First-principles data

According to TM, a neutral Ni vacancy in Rh2NiInC [P4/mmm] (30-atom cell) has a density of states within about 0.4 eV of the Fermi energy of 0.496 states/eV per atom.

According to r2SCAN+D3(BJ), a two-dimensional (2D) nanosheet of Zr$_{3}$Ti$_{2}$S$_{10}$ [C2/m] (1 layer) has a heat of formation of -1.66 eV atom⁻¹.

According to SCAN, a neutral Al vacancy (site 3 of 4) in InAlPSb [Cm] (32-atom cell, from the pure elements) (remark: doubtful: it includes the strain energy of another functional's geometry) has a formation enthalpy of 2.88 eV.

At the MS2 level, the BiNbO$_{4}$ (110) surface [Cmc2$_{1}$] (3.8 Å film) shows an ionization potential of 7.08 eV.